[r²SCAN] wurtzite aluminum nitride, S(N)–Va(N) center, charge 0, atom: Al with 2 N at 1.89 to 1.90 Å, 1 S at 2.31 Å and 1 Al at 2.54 Å, 1.7 Å from the defect: Bader charge of Al (ground state) = 1.02 e, change in the Bader charge of Al (from the perfect crystal) = -1.38 e
[r²SCAN on r²SCAN+rVV10 geometries] Al2O3 (amorphous, 7.2 surface OH per nm²), surface Al atom (bonded to 5 O, and to F of the adsorbate; 3.3 Å below the adsorbate-free surface's top heavy atom) beside reacted ClF3 (split into ClFO (with O from the slab, with no bond to the surface) and 2 × F (on Al)), θ = 0.90 nm⁻² (remark: one small patch, and a learned potential made the glass; the surface is metastable, as it has a lower form; other products may be lower): Bader charge of Al (ground state) = 2.53 e, Bader charge of Al (with the core hole, counting its charge) = 3.01 e